Computed values

Formula, System, Theory, Remark, Mean length of the bonds involved in the stretch [Å]
AlN(10-10) fully covered with Al–NH2 and N–H groups (one adsorbate per top-layer Al or N), "band of the N-H stretch of weakly hydrogen-bonded NH bonded to three Al (2 modes per cell) at the reacting site before the step N-H* + HfCl4 → N-HfCl3* + HCl, simulation cell of 0.9 nm²", HSE06-D3(BJ), -, 1.026
hydroxylated α-Al2O3(0001) with terminal and bridging OH densities of 5.1 and 5.1 nm⁻², "band of the antisymmetric Al-O stretch of OH bonded to three Al (mixed with the skeletal bend at OH bonded to three Al; bend of OH bonded to Al; 7 modes per cell), simulation cell of 1.4 nm²", PBEsol, -, 1.855
clean Si(001)-(2×1) surface, "band of the Ge-H stretch of GeH bonded to B, Ge and two Si (one mode per cell) at the reacting site after the step BH3(g) → BH2* + H* (at the two atoms of one dimer (bare Ge and bare Ge)), simulation cell of 2.4 nm²", PBEsol, the product may have lower forms, 1.560
β-Si3N4(0001) covered with NH2 (6.0 nm⁻²) and NH (6.0 nm⁻²), "band of the symmetric N-H stretch of weakly hydrogen-bonded NH2 bonded to Si (3 modes per cell) at the reacting site before the step N-H* + HfCp(NMe2)3 → N-Hf(C5H5)(NMe2)2* + HNMe2, simulation cell of 1.5 nm²", PBEsol, -, 1.023
α-cristobalite SiO2(101) with 4.9 single silanols per nm², "band of the Si-O stretch of OH bonded to Hf and Si (mixed with the motion of the slab's own bonds; one mode per cell) at the reacting site after the step O-H* + HfCl4 → O-HfCl3* + HCl, 1.6 nm² cell", PBEsol, the product may have lower forms, 1.685
"Si0.5Ge0.5(100), with OH on each dimer's Si and H on its Ge, on alternate sides of the row", "band of the O-H stretch of OH bonded to Si (4 modes per cell), simulation cell of 1.2 nm²", PBEsol, one random arrangement of the alloy, 0.973
otherwise H-terminated Ge(110), "band of the Ge-H stretch of GeH bonded to three Ge (3 modes per cell) at the reacting site after the step Si2H6(g) → Si2H5* + H* (at two bonded surface atoms (bare Ge and bare Ge)), simulation cell of 1.4 nm²", rev-vdW-DF2, the product may have lower forms, 1.558
hydroxylated (001) face of monoclinic-phase HfO2 with bridge-bonded OH at an areal density of 7.6 nm⁻², "band of the O-H stretch of hydrogen-bonded OH bonded to two Hf (the lower in wavenumber of 2 such; one mode per cell) at the reacting site after the step O-H* + HfCl4 → O-HfCl3* + HCl, simulation cell of 1.1 nm²", rev-vdW-DF2, the product may have lower forms, 1.017